Calculated properties

harmonic transition-state theory on RPBE//rev-vdW-DF2 run on reaction SiF3* → SiF2* + F* on Si-terminated ZrSi2(021) (axes c < a < b) (remark: the barrier may be too low, as DFT didn't follow the whole path) finished: base-10 logarithm of the forward reaction rate constant in s⁻¹ at 200 °C = 1.8, base-10 logarithm of the forward reaction rate constant in s⁻¹ at 300 °C = 3.7, base-10 logarithm of the forward reaction rate constant in s⁻¹ at 400 °C = 5.1, log10 of the reverse rate constant in s⁻¹ at 300 °C, per site at unit coverages = 3.9
PBEsol run on single Ti adatom at an A step (with a square microfacet) of Os(0001) (remark: the same calculation in r2SCAN+rVV10 missed its lab check on barriers) finished: migration barrier on the upper terrace, by hopping = 0.399 eV, activation energy for adatom hopping along the foot of the step = 0.838 eV, Ea for step descent by hopping (initial state at the upper step edge) = 0.697 eV, ESB for a descending hop (descent transition state relative to terrace transition state) = 0.593 eV, Eex for descent of the step (from the upper edge) = 1.052 eV, Ehrlich–Schwoebel barrier for exchange (step-descent saddle energy minus terrace saddle energy) = 0.948 eV
r²SCAN run on beta-Si3N4 (space group P63/m), C on Si's site next to C on Si's site, net spin 1 μB at charge -1 and 0 μB at charge -2, in a metastable form at charge -1 (remark: one charge is never the lowest (negative U); from an extrapolated curve; such values missed their lab check) finished: Franck–Condon shift dFC in charge state -1, from the geometry of charge state -2 = 0.35 eV, mean number of phonons emitted (Huang–Rhys factor) on relaxing in charge state -1 from the charge -2 geometry = 4.4
ωB97X-D3(BJ) run on the reactant complex of the gas-phase protolysis Nb((CH3)3CN)(N(CH3)2)3 + CH3CH(CH3)OH → Nb(CH3CH(CH3)O)((CH3)3CN)(N(CH3)2)2 + HN(CH3)2, singlet finished: d(Nb–N) for the bond broken by the reaction = 2.01 Å, Mayer bond order (MBO) of the Nb–N bond cleaved during the reaction = 0.78, d(H–O) for the bond broken by the reaction = 0.97 Å, Mayer bond order (MBO) of the H–O bond cleaved during the reaction = 0.93, d(Nb–O) for the bond formed by the reaction = 3.93 Å, Nb-O MBO (bond formed on reaction) = 0.03
harmonic transition-state theory on r2SCAN+rVV10//rev-vdW-DF2 run on HCHO* → CH2* + O* on Ir(111) already carrying 2.9 × 10¹⁴ PF3/cm², 1.03 nm² cell (remark: the same calculation in rev-vdW-DF2 missed its lab check on clean surfaces' barriers; an adsorbed state may be short-lived) finished: log10 of the reverse rate constant in s⁻¹ at 300 °C, per site at unit coverages = 2.3
r²SCAN run on ZrSiO4 (space group I41/amd), vacancy of O, net spin 1 μB at charge +1 and 0 μB at charge 0 (remark: one charge is never the lowest (negative U); this method missed its lab check) finished: (+/0) thermodynamic transition level above the valence band edge = 2.24 eV, (+/0) thermodynamic transition level below the conduction band edge = 3.00 eV
r2SCAN+rVV10 run on GaAs(100)-(2×2) surface whose top layer is As dimers, each with one H, etch step *Ga + *AsH + HF(g) + NH3(g) → *Ga-F + *AsH-H + NH3(g) (HF splitting its H-F bond over Ga and AsH, with NH3 as the proton's relay), 1.28 nm² cell (remark: not checked against measurements) finished: coadsorption energy of the two molecules before reaction (negative = bound) = -1.15 eV, energy of reaction between the separated reactants and the separated products = -0.25 eV, reaction energy before product desorption, relative to the separated reactants = -0.51 eV, desorption energy of the gaseous reaction product = 0.26 eV
PBEsol on HSE06 geometries run on monoclinic ZrO2 (space group P21/c), Ca on Zr's site, charge -1, spin 1/2, about C1 symmetry, nucleus: Zr with 7 O at 2.03 to 2.31 Å, 4.55 Å from the atom with the most spin (remark: this charge is never the stable one) finished: quadrupolar coupling constant of ⁹¹Zr = -24.3 MHz, local spin population from Voronoi analysis = -0.001 electrons
DD-r2SCAN + one-dimensional multiphonon theory with HSE06 coupling run on 4H-SiC (space group P63mc), O on C's site next to a vacancy of C, on the hexagonal site of C and the quasi-cubic site of C, net spin 1 μB at charge +1 and 0 μB at charge 0 (remark: from an extrapolated curve; other routes probably dominate; such values missed their lab check badly, and real capture can be far faster) finished: σp (direct multiphonon, 300 K, q = 0) = 1.6e-21 cm²
r2SCAN molecular dynamics run on GaN(0001) surface with F at three-quarter coverage with respect to the top Ga layer, recoil ejection of F from the surface, kick along the outward normal to the F atom, which has 1 F-Ga bond to the surface and is outermost, 1.05 nm² cell at 0 K, one trajectory after a recoil of 5.735 eV finished: F restoring force (t = 7.38 fs) = 3.39 eV/Å, F restoring force (t = 16.32 fs) = 2.56 eV/Å, F restoring force (t = 25.64 fs) = 1.81 eV/Å, F restoring force (t = 39.69 fs) = 0.86 eV/Å, F restoring force (t = 56.3 fs) = 0.41 eV/Å
r²SCAN run on α-Al2O3 (space group R-3c), Sn on Al's site, net spin 0 μB at charge +1 and 1 μB at charge 0 (remark: one charge is never the lowest (negative U); such barriers missed their lab check, and real ones can be far lower) finished: Marcus electron-capture barrier, q = +1 = 0.01 eV, classical barrier to hole trapping by the defect in charge state 0, from configuration-coordinate curves = 2.26 eV, Marcus activation energy for hole capture by the defect in charge state 0 = 1.67 eV
RPBE//rev-vdW-DF2 run on CO2 on O/Ru(10-15) at an O precoverage of 14.8 atoms/nm², 1.35 nm² cell (remark: the same calculation in rev-vdW-DF2 missed its lab check on clean surfaces; the search may have missed a lower arrangement of the layer) finished: binding energy to the surface (negative if bound) = 0.40 eV
ωB97M-V//ωB97X-D3(BJ) run on gaseous NbF4(NHtBu), name: (tert-butylamido)tetrafluoroniobium finished: N(2p) character of the hole left by vertical ionisation = 63 %, C(2p) character of the hole left by vertical ionisation = 16 %, Nb(4d) character of the hole left by vertical ionisation = 9 %, F(2p) character of the hole left by vertical ionisation = 6 %, RMS radius of the orbital vacated by vertical ionization = 1.7 Å
r²SCAN run on ZnS (space group P6_3mc), wurtzite structure, in tension along [10-10], other stresses relaxed (remark: on a coarse k-mesh that may miss the band edges) finished: band-gap energy at the highest point of the r2SCAN stress–strain curve = 1.92 eV
r²SCAN run on Nb at the coincidence interface of Ru(0001) with bcc Ta(110), one solute atom per 0.76 nm², matched at 6:5 surface cells, rotated by 19.5°, Ta strained by 0.2% and -1.8% (remark: not checked against measurements; an idealized interface, with no sites tried inside the Ta) finished: solute segregation energy to the lowest-energy site from a substitutional site in bulk Ru (negative if bound) = -0.18 eV
r2SCAN+rVV10 run on one HF molecule on free-standing monolayer h-BN with a 16-atom hole (four rings, fused as in pyrene) whose 10 rim atoms each carry one H, the relaxed defect's two sides differ, and one is called the upper, at the transition state for passing through finished: height of its centre of mass above the sheet's mid-plane = -0.50 Å, lateral dist. from CoM to defect center = 1.49 Å, acute angle between the line from the molecule's F to its H and the sheet's normal = 65 degrees, net Bader charge on the molecule = -0.01 e, shortest distance from the molecule's H to the sheet's H = 2.09 Å, d_min(F_mol–H_sheet) = 2.35 Å
r2SCAN-D4/SMD//B3LYP-D4 run on oxidation of the Si–Ge bond in SiGe (modeled by the cluster Si(GeH3)2(OH)-GeH3) by H2O2 combined with HF in aqueous solution, 3 further explicit waters, etchant at 1 mol/L, its parts already together, multistep oxidation (remark: this method missed its lab check; a structure keeps a stray imaginary mode) finished: Gibbs free energy of TS2 relative to the free reactants at 25 °C (Ge–O forms, Si–Ge breaks, O–O breaks and 4 H transfers) = 49.9 kJ/mol
DD-r2SCAN run on ZrHfO4 (space group Pc), Ga(Hf)–N(O) pair, an ordered alloy, in its lowest form at each charge (remark: not checked against measurements) finished: relaxation volume in charge state +2 with the Fermi level at the valence band maximum = 2.6 Å^3, defect relaxation volume in charge state +2 at EF = E_CBM = 6.9 Å^3, dΔE_f/dε for (001) in-plane biaxial strain (positive in tension), q = +2, εF = 0 at the VBM = -12 meV/%, slope of defect formation energy vs. tensile strain, uniaxial stress along [100], charge +2, Fermi level at the valence band edge = -63 meV/%
PBE0-D3(BJ)//ωB97X-D3(BJ) run on gas-phase protolysis TiCp(OH)2Cl + H2O → TiCp(OH)3 + HCl (remark: the same calculation in ωB97M-V missed its lab check on transition metals' reaction enthalpies) finished: ΔrH(298 K) = 46.1 kJ/mol
HSE06 on r2SCAN geometries run on amorphous ternary oxide containing gallium and zinc in a mole ratio of 1 to 2, Ga atom (bonded to 4 O; 3.34 Å from the defect) at interstitial H (charge -1; as a hydroxyl; nearest metals Ga at 2.4 Å, Ga at 2.6 Å, Zn at 2.6 Å, Zn at 2.8 Å and Zn at 3.0 Å) (remark: such values missed their lab check; a learned potential made the glass; metals trap two of the electrons, and in HSE06 such forms are almost never as stable as charge +1; the sign means little, as η is near 1) finished: ⁷¹Ga NMR quadrupolar coupling parameter C_Q = 23.9 MHz
LAK with a full core hole on r2SCAN geometries run on amorphous In-Ga oxide (In:Ga = 1:2), O atom (neighbours Ga at 1.86 Å (which has 4 O), Ga at 1.89 Å (4 O), In at 2.17 Å (6 O)), defect-free, quenched sample 7, 1 eV broadening, energy scale calibrated to ZnO's measured peak (remark: such values missed their lab check; a learned potential made the glass) finished: O K-edge XANES onset energy at σ = 0.25 Mb = 532.59 eV, O K-edge XAS centroid (528–548 eV) = 538.59 eV, O K-edge NEXAFS peak position (1st of 3) = 534.3 eV, energy position of oxygen K-edge XANES peak 2 of 3 = 537.2 eV, O K-edge absorption peak energy (3rd of 3 peaks) = 538.7 eV
r²SCAN run on amorphous In2O3 (a-In2O3), H atom (of a hydroxyl; nearest O at 0.978 and 2.55 Å; its O has In at 2.16 Å (which has 6 O), In at 2.19 Å (5 O), In at 2.63 Å (6 O); H at 1.60 Å) at two interstitial H from a split H2 (charge 0; as one H on metal and a hydroxyl; the metals nearest to either H are In at 1.9 Å, In at 2.1 Å, In at 2.6 Å, In at 2.6 Å and In at 3.1 Å) (remark: such values missed their lab check, which had only other elements; a learned potential made the glass; includes a lasting rearrangement of the glass) finished: ²H quadrupole coupling constant C_Q = 0.260 MHz, EFG asymmetry parameter η = 0.05
HSE06 ΔSCF on r2SCAN geometries run on amorphous oxide with a metal composition of In:Ga:Zn = 3:2:1, O atom (neighbours Ga at 1.93 Å (which has 4 O), Zn at 1.97 Å (4 O), Ga at 2.00 Å (4 O), In at 2.21 Å (5 O); 2.47 Å from the defect) at an O vacancy (charge +2; the missing O was bonded to 2 In, 1 Ga and 1 Zn; nearest metals Ga at 2.0 Å, In at 2.1 Å, Zn at 2.2 Å, In at 2.2 Å and In at 3.4 Å) (remark: not checked against measurements; a learned potential made the glass; without the cell's charged background, about 0.2 eV higher per unit of positive charge) finished: XPS chemical shift ΔEb of the O 1s level relative to its mean in the defect-free film = 1.32 eV
ωB97X-D3(BJ) run on gaseous LaPhCl2⁻, doublet, rearranged, anion of: dichloro(phenyl)lanthanum finished: shortest lanthanum–carbon distance = 2.548 Å, shortest lanthanum–chlorine distance = 2.678 Å
HSE06 run on O vacancy near the interface of SiO2 on the polar faces of Al0.25Ga0.75N, 1.1 Å into the amorphous SiO2 from interface 2, the N face, (000-1), of Al0.25Ga0.75N against SiO2, total charge 0, reaction: Si-Si + H2O → Si-OH + H-Si (remark: one path at one site in one model; the bonds that change differ from those named; an end point may not be fully relaxed; the reactants have a lower arrangement; not checked against measurements) finished: energy of the initial state with respect to the neutral site plus free H2O = -0.16 eV
transition-state theory on r2SCAN+rVV10 run on a single O adatom on Cu(110) (remark: this method missed its lab check on barriers) finished: rate constant k_hop(25 °C) per path, second easiest direction = 21000 s⁻¹, rate constant k_hop(100 °C) per path, second easiest direction = 800000 s⁻¹, rate constant k_hop(250 °C) per path, second easiest direction = 5e+07 s⁻¹, rate constant k_hop(400 °C) per path, second easiest direction = 4.8e+08 s⁻¹
HSE06 on r2SCAN geometries run on amorphous In-Ga-Zn oxide (In:Ga:Zn = 4:1:1), Zn atom (neighbours O at 1.92, 2.06 and 2.13 Å; H at 1.56 Å; nearest metal Ga at 2.93 Å; 1.56 Å from the defect) at interstitial H (charge -1; as H on metal; nearest metals Zn at 1.6 Å, In at 2.4 Å, Ga at 2.9 Å, In at 3.0 Å and In at 3.0 Å) (remark: such values missed their lab check; a learned potential made the glass; usually not the lowest form at this charge) finished: zinc-67 quadrupolar coupling C_Q = -40.8 MHz, EFG asymmetry parameter η = 0.40
r²SCAN run on cubic Y2O3, F(O)–Zr(Y) pair, charge -2, on the Y site with 6 O at 2.25 to 2.33 Å (remark: such values missed their lab check, which had only other elements; the ground state's spin is unsure) finished: initial-state ΔBE(Y 3d) vs. defect-free crystal (single atom at r = 2.1 Å from defect center) = -0.45 eV, initial-state ΔBE(Y 3d) vs. defect-free crystal (single atom at r = 2.3 Å from defect center) = -0.32 eV, initial-state ΔBE(Y 3d) vs. defect-free crystal (single atom at r = 3.0 Å from defect center) = -0.58 eV, initial-state ΔBE(Y 3d) vs. defect-free crystal (single atom at r = 3.9 Å from defect center) = -0.32 eV, initial-state ΔBE(Y 3d) vs. defect-free crystal (single atom at r = 4.0 Å from defect center) = -0.61 eV, initial-state ΔBE(Y 3d) vs. defect-free crystal (single atom at r = 4.2 Å from defect center) = -0.25 eV
LAK on r2SCAN geometries run on F-43m GaSb with [C_Sb] = 1.1×10²¹ cm⁻³ (6.25% of Sb sites), periodic array of neutral dopants, at the undoped r2SCAN+rVV10 lattice, no spin-orbit coupling (remark: not checked against measurements) finished: EV − EF (undoped host with the same number of holes in jellium) = 0.387 eV
r²SCAN run on amorphous In-Ga-Zn oxide (In:Ga:Zn = 2:1:2), Zn atom (bonded to 4 O; 3.68 Å from the defect) at an O vacancy holding one H (charge +1; as H on metal; the missing O was bonded to 3 In and 1 Zn; nearest metals In at 1.8 Å, Zn at 2.0 Å, In at 2.2 Å, Ga at 3.5 Å and Zn at 3.7 Å) (remark: such values missed their lab check; a learned potential made the glass; includes a lasting rearrangement of the glass) finished: zinc-67 quadrupolar coupling C_Q = -15.6 MHz, EFG asymmetry parameter η = 0.10
PBEsol on rescaled r2SCAN geometries run on TiSi (space group Pnma), freestanding [001]-oriented nanowire, 1.06 nm in diameter,, 30 atoms per repeat, as Ti15Si15 (remark: not checked against measurements) finished: E − E_bulk per atom at 0 K = 0.742 eV atom⁻¹, excess energy per unit nominal surface area at 0 K = 2.16 J m⁻²
r2SCAN-D4/SMD//B3LYP-D4 run on wet-etch step in which aqueous HF2⁻ breaks the Ga-N bond of the GaN cluster model Ga(OH)F(H2O)-NHGa(OH)2(H2O), 3 further explicit waters, etchant at 1 mol/L, a path on which the metal first binds the new group (remark: this method missed its lab check; the change with temperature is unreliable; the metal has fewer neighbors than in many solids, so may react far more easily than its film; the metal may hold too few waters; ωB97M-V's barriers on metals are below measured ones; forms with a further bridge, which can be much lower, were left out) finished: log10 k (Eyring, per bond, k in s⁻¹, 80 °C, 1 M etchant) = 3.1